1. WAlO$_4$ (No. 12): TPSSh calculated width of the largest electronic gap close to E$_F$ 1.954 eV, calculated highest occupied to lowest unoccupied eigenvalue gap 1.954 eV
2. strontium iodide (No. 166), selenium-for-iodine substitution (site 2 of 2), 1 of 16 replaced: HSE06+D3 calculated width of the largest electronic gap close to E$_F$ 3.080 eV, calculated highest occupied to lowest unoccupied eigenvalue gap 1.700 eV, total spin moment per cell 1 Bohr magnetons
3. Y2I2Cl (C2/m), Hf substituting for Y (next to 1 Cl), 1 in 12: RS-DDH calculated width of the largest electronic gap close to E$_F$ 1.070 eV, calculated highest occupied to lowest unoccupied eigenvalue gap 1.070 eV, total spin moment per cell 1 Bohr magnetons, largest local spin magnetic moment μ$_{spin}$ 0.449 Bohr magnetons
4. MnB$_2$TiO$_6$ (No. 148): HSE06 hybrid DFT calculated width of the largest electronic gap close to E$_F$ 3.086 eV, calculated highest occupied to lowest unoccupied eigenvalue gap 3.086 eV, largest local spin magnetic moment μ$_{spin}$ 4.474 Bohr magnetons